DFT results

crystal	symmetry	system	theory	remark	result
cubic ScNi2Sb	Fm-3m	Si on the Sb site, 1/8 substitution	optB88-vdW	-	DOS within ~0.4 eV of EF 0.533 states/eV per atom
tetragonal WMoSn	I4/mmm	-	MS-PBEl	-	DOS within ~0.4 eV of EF 0.383 states/eV per atom
tetragonal CeCo2P2	I4/mmm	-	OFR2	-	DOS within ~0.4 eV of EF 0.996 states/eV per atom; spin polarization near EF -22.87 %; maximum site-projected spin moment 0.778 μ_B
Mo2Ga2C	P63/mmc	-	r2SCAN+D3(BJ)-ATM	-	DOS within ~0.4 eV of EF 0.396 states/eV per atom
MgIn2Bi	P4/mmm	-	r2SCAN	doubtful	DOS within ~0.4 eV of EF 0.412 states/eV per atom
monoclinic Zr7TaC4N4	Pm	Hf on the Zr site (site 5 of 7), Hf doping level: 7.14%	HSE06	-	DOS within ~0.4 eV of EF 0.235 states/eV per atom
TiRh3	Pm-3m	-	PBEsol	-	DOS within ~0.4 eV of EF 0.874 states/eV per atom
monoclinic SrCa2YSe4	P2/m	neutral Y-on-Ca antisite (site 1 of 2), 32-atom host supercell	MS-B86bl	-	DOS within ~0.4 eV of EF 0.273 states/eV per atom
hexagonal MnCoGe	P63/mmc	Si on the Ge site, 1/12 substitution	PBEsol	-	DOS within ~0.4 eV of EF 0.787 states/eV per atom; spin polarization near EF -12.35 %; cell spin magnetic moment 33.74 μ_B; maximum site-projected spin moment 2.478 μ_B
TaSi4C5	P3m1	Sb substituting for Ta, 1 in 4	r2SCAN	-	DOS within ~0.4 eV of EF 0.181 states/eV per atom
orthorhombic TiHfCN	Pmm2	-	HSEsol	-	DOS within ~0.4 eV of EF 0.208 states/eV per atom
tetragonal V4MnAl	P4/mmm	Nb on the vanadium site (next to 4 Al, 1 Mn and 9 V), 1/16 substitution	HSE03	-	DOS within ~0.4 eV of EF 0.829 states/eV per atom
tetragonal VCr3	P4/mmm	neutral Cr-on-vanadium antisite, 32-atom host supercell	r2SCAN	-	DOS within ~0.4 eV of EF 0.564 states/eV per atom
hexagonal PdGaO2	P63/mmc	Si on the Ga site, Si doping level: 25%	PBEsol	-	DOS within ~0.4 eV of EF 0.285 states/eV per atom
monoclinic La6AsP2Se3	C2/m	neutral He at an interstitial site, 36-atom host supercell	PBEsol	-	DOS within ~0.4 eV of EF 0.387 states/eV per atom
orthorhombic Pd3CuZn	Cmcm	neutral Zn vacancy defect, 30-atom host supercell	optPBE-vdW	-	DOS within ~0.4 eV of EF 0.706 states/eV per atom
L12 PdCu3	-	Lu on the Pd site, 1/8 substitution	optB88-vdW	-	DOS within ~0.4 eV of EF 0.335 states/eV per atom
L10 titanium monoaluminide	-	Sb on the Ti site, 1/16 substitution	r2SCAN	-	DOS within ~0.4 eV of EF 0.731 states/eV per atom
orthorhombic La4Y2Sb3P	Amm2	-	PBEsol	-	DOS within ~0.4 eV of EF 0.845 states/eV per atom; mixing energy relative to La2YSb2 and La2YP2 in the P4/mbm structure 18.83 meV atom⁻¹
orthorhombic Zr2Zn3Ga3	Pmmm	neutral Zn vacancy defect (site 1 of 3), 32-atom host supercell	HISS	-	DOS within ~0.4 eV of EF 0.250 states/eV per atom
L12 TiPt3	Pm-3m	Pb substituting for Ti, 1 in 8	PBEsol	doubtful	DOS within ~0.4 eV of EF 0.636 states/eV per atom
monoclinic Au2Ag3In2	C2/m	Pd on the Ag site (next to 5 Ag, 4 Au and 3 In), 1/12 substitution	r2SCAN+SOC	-	DOS within ~0.4 eV of EF 0.263 states/eV per atom
triclinic Ba9In4N	P-1	neutral Ba-on-In antisite, 28-atom host supercell	rev-vdW-DF2	-	DOS within ~0.4 eV of EF 0.944 states/eV per atom
tetragonal Ba2Zn7Al	P-4m2	-	LDA	-	DOS within ~0.4 eV of EF 0.618 states/eV per atom
orthorhombic CuNiIrS4	Imma	neutral Cu vacancy defect, 28-atom host supercell	r2SCAN	-	DOS within ~0.4 eV of EF 0.471 states/eV per atom
trigonal Ti3IrRhIn3	P3	Ru on the Rh site, 1/6 substitution	HSE06	-	DOS within ~0.4 eV of EF 0.296 states/eV per atom
tetragonal MgHf4In5	P4/mmm	-	OFR2	-	DOS within ~0.4 eV of EF 0.550 states/eV per atom
Nb2W3Mo6	C2/m	-	rMS-RPBEl	-	DOS within ~0.4 eV of EF 0.527 states/eV per atom
tetragonal Sc5Ag4Si	P4/mmm	-	vdW-DF3-opt2	-	DOS within ~0.4 eV of EF 1.034 states/eV per atom
rock-salt LaS	Fm-3m	-	r2SCAN+SOC	-	DOS within ~0.4 eV of EF 0.544 states/eV per atom
tetragonal Y2SiSe	P4/mmm	-	r2SCAN	-	DOS within ~0.4 eV of EF 0.211 states/eV per atom
UCoAs2	P4/nmm	La substituting for U, 1 in 8	r2SCAN	doubtful	DOS within ~0.4 eV of EF 0.601 states/eV per atom; spin polarization near EF -28.70 %; cell spin magnetic moment 1.502 μ_B; maximum site-projected spin moment 2.035 μ_B